Compound & System & Functional & Remark & Result \\
\hline
cluster of 3 Sb atoms on the bare ZrN(100) surface & lowest-energy structure found, unreacted with the surface & RPBE & the same calculation in r2SCAN+rVV10 missed its lab check & binding energy per atom against isolated adatoms (positive if bound) 0.04 eV; binding energy per atom against free atoms (positive if bound) 2.62 eV \\
Ta_2 cluster on uncovered β-Si$_3$N$_4$(0001) & lowest-energy structure found, unreacted with the surface & HSE06+D3(BJ)//r2SCAN+rVV10 & the same calculation in r2SCAN+rVV10 missed its lab check; the intact adatom is only metastable; the surface is metastable, as it has a lower form; the flat form isn't level & binding energy per atom against isolated adatoms (positive if bound) -0.56 eV; energy to detach one atom as an isolated adatom -1.11 eV \\
cluster of 3 Fe atoms on the bare TaC(100) surface & lowest-energy structure found, unreacted with the surface & r2SCAN+rVV10 & this method missed its lab check & binding energy per atom against isolated adatoms (positive if bound) 0.49 eV; energy to detach one atom as an isolated adatom 0.75 eV; energy per atom relative to the bulk metal 1.21 eV; binding energy per atom against free atoms (positive if bound) 3.68 eV \\
Ni_6 cluster on the clean wurtzite ZnO(10-10) surface & lowest-energy structure found, unreacted with the surface & r2SCAN+rVV10 & this method missed its lab check; the intact adatom is only metastable & binding energy per atom against isolated adatoms (positive if bound) 0.89 eV; energy to detach one atom as an isolated adatom 1.06 eV \\
a 4-atom Sn cluster on Si(100)-(2×1), with one H on each dimer atom & lowest form found, unreacted with the surface & HSE06+D3(BJ)//r2SCAN+rVV10 & the same calculation in r2SCAN+rVV10 missed its lab check; the intact adatom is only metastable; rests on an intact structure that is metastable against reacting with the surface & binding energy per atom against isolated adatoms (positive if bound) 1.31 eV \\
cluster of 5 Pt atoms on a MoTe$_2$ monolayer & lowest-energy structure found, unreacted with the surface & rev-vdW-DF2 & the same calculation in r2SCAN+rVV10 missed its lab check & binding energy per atom against isolated adatoms (positive if bound) 0.58 eV; energy to detach one atom as an isolated adatom 0.70 eV; energy per atom relative to the bulk metal 1.81 eV; energy to split into adsorbed clusters of 3 and 2 atoms 2.06 eV \\
a 6-atom Mg cluster on monolayer 1T-PtSe2 & lowest form found, unreacted with the surface & rev-vdW-DF2 & the same calculation in r2SCAN+rVV10 missed its lab check; a larger cell may hold a lower, longer shape; rests on an intact structure that is metastable against reacting with the surface & binding energy per atom against isolated adatoms (positive if bound) 0.14 eV; energy to detach one atom as an isolated adatom 0.29 eV; energy per atom relative to the bulk metal 0.42 eV; binding energy per atom against free atoms (positive if bound) 0.95 eV; energy to split into adsorbed clusters of 4 and 2 atoms 0.51 eV; energy to split into adsorbed clusters of 3 and 3 atoms 0.56 eV \\
a 5-atom Pd cluster on bare RuO2(110) & lowest form found, unreacted with the surface & RPBE & the same calculation in r2SCAN+rVV10 missed its lab check; the slab's magnetism may be an artefact & binding energy per atom against isolated adatoms (positive if bound) 0.67 eV; energy to detach one atom as an isolated adatom 1.29 eV; binding energy per atom against free atoms (positive if bound) 2.29 eV; energy to split into adsorbed clusters of 3 and 2 atoms 1.87 eV \\
Au_6 cluster on W(110) with a 1/2 ML (2×1) O overlayer in threefold hollows & lowest-energy structure found, unreacted with the surface & PBEsol & the same calculation in r2SCAN+rVV10 missed its lab check; a larger cell may hold a lower, longer shape & binding energy per atom against isolated adatoms (positive if bound) -0.03 eV; energy to detach one atom as an isolated adatom 0.00 eV; energy per atom relative to the bulk metal 0.37 eV; binding energy per atom against free atoms (positive if bound) 3.36 eV; energy to split into adsorbed clusters of 4 and 2 atoms -0.46 eV; energy to split into adsorbed clusters of 3 and 3 atoms -1.21 eV \\